With r2SCAN+rVV10 on rev-vdW-DF2 geometries, we obtain for an ordered monolayer of the phosphonic acid C6H7O3P (R-PO(OH)2 → RPO3H* + ½ H2, R = phenyl) on pristine Cu(100) (3.94 molecules/nm², 2 per cell) (remark: not checked against measurements) a per-molecule reaction energy ΔEr (from the uncoated surface and gaseous reactant, ΔEr < 0 favorable) of -2.39 eV and a work function of the surface without the monolayer of 4.67 eV. Calculations on the reactant complex of the gas-phase oxidative addition RhCl(PF3)2 + SiH2Cl2 → RhH(SiHCl2)Cl(PF3)2 (singlet) with PBE0-D3(BJ)//ωB97X-D3(BJ) (remark: not checked against measurements) yield a ΔH(298 K) relative to separated reactants of -72.8 kJ/mol. Calculations on a layer of atomic H on the Al/Ir-terminated IrAl(110) surface (9.8 H atoms/nm²) with BEEF-vdW on rescaled rev-vdW-DF2 geometries (remark: the same calculation in rev-vdW-DF2 missed its lab check on pure metals) yield a mean adsorption energy per H atom (H taken from gaseous ½ H2, negative if exothermic) of -0.41 eV. With rev-vdW-DF2//r2SCAN+rVV10, we obtain for the reaction HfH3* + Cl* + H2(g) → HfH4* + HCl(g) at a top Hf atom (originally bonded to 4 O and 3 Cl) on Cl-covered monoclinic HfO2(-111), 9.2 Cl atoms/nm² (1.31 nm² supercell) (remark: not checked against measurements; includes the strain of a crowded layer; may include a rearrangement of the surface) a ΔE_uptake of the ligand of 1.75 eV. Calculations on the reaction Ru(PhEt)(chd)* → Ru(cyclo[CH2CHCHCHCHCH])(PhEt)* + H* on Ru(0001) precovered with 10.1 H per nm² (1.59 nm² cell, PhEt: ethylbenzene, chd: 1,3-cyclohexadiene) with harmonic transition-state theory on rev-vdW-DF2 (remark: this method missed its lab check on clean surfaces' barriers; the search may have missed a lower arrangement of the layer; may be too fast, as any rise to the separated fragments isn't counted) yield a log10 of the rate constant of the forward reaction in s⁻¹ at 200 °C of 1.7, a log10 of the rate constant of the forward reaction in s⁻¹ at 300 °C of 3.7 and a log10 of the rate constant of the forward reaction in s⁻¹ at 400 °C of 5.1. With r2SCAN+rVV10//rev-vdW-DF2, we obtain for adsorbed layer of O atoms on Si-terminated NiSi2(111) (supercell area of 1.15 nm²) (remark: not checked against measurements; the surface itself rearranges; at best metastable in rev-vdW-DF2; lies above a mixture of thinner and denser layers in rev-vdW-DF2; may be far too high, as forms that rebuild the surface were set aside) an E_f per adsorbate at 12.2 nm⁻² (average, referenced to O2(g)) of -2.80 eV. Calculations on Nb4AlC3 MAX phase (structure optimized with r2SCAN) with r2SCAN + Boltzmann transport with a constant mean free path (remark: this method missed its lab check; so anisotropic that a polycrystal's value can lie far from the mean) yield a single-band carrier concentration at 295 K from the absolute value of the mean RH of 0.666 ×10²² cm⁻³ and a μH/λ at 295 K (mean free path λ in nm) of 4.17 cm²/Vs. Calculations on an O atom (bonded to 2 In and 1 Ga; 3.40 Å from the defect) at interstitial H (charge +1; as a hydroxyl; nearest metals Ga at 2.4 Å, Zn at 2.5 Å, In at 2.7 Å, Ga at 2.8 Å and In at 3.1 Å) in a-InGaZnO4 with LAK on r2SCAN geometries (remark: such values missed their lab check; a learned potential made the glass) yield an electric quadrupole coupling constant C_Q of the O-17 nucleus of 4.85 MHz. With detailed balance with unit sticking on rev-vdW-DF2, we obtain for CH3CHCHC(CH3)O adsorbed on Al/Ni-terminated NiAl(110) (remark: this method missed its lab check on binding energies) a log10 of the desorption rate constant in s⁻¹ at 200 °C of 5.5, a log10 of the desorption rate constant in s⁻¹ at 300 °C of 7.9 and a log10 of the desorption rate constant in s⁻¹ at 400 °C of 9.6. Calculations on the gas-phase reaction V(OEt)4 → V(OH)(OEt)3 + C2H4 with ωB97M(2)//PBE0-D3(BJ) (remark: not checked against measurements) yield a ΔH^‡(298 K), single step of 254.9 kJ/mol. With rev-vdW-DF2//r2SCAN+rVV10, we obtain for the reaction MoF6 → MoF5* + F* at a full inhibitor layer of 3-hexyne (bound by hexyne → C6H9* + ½ H2; 2.8 per nm²) on bare TiN(100) (1.78 nm² cell) (remark: not checked against measurements; its electronic state is in doubt) a ΔE_rxn (separated reactants → adsorbed products) of -2.84 eV. Calculations on the reaction MoCp(CO)2* → Mo(CO)2* + (Cp)* on Mo(111) with optB88-vdW//rev-vdW-DF2 (remark: the same calculation in rev-vdW-DF2 missed its lab check; DFT didn't follow the whole path) yield an activation energy from the adsorbed reactant of 1.18 eV.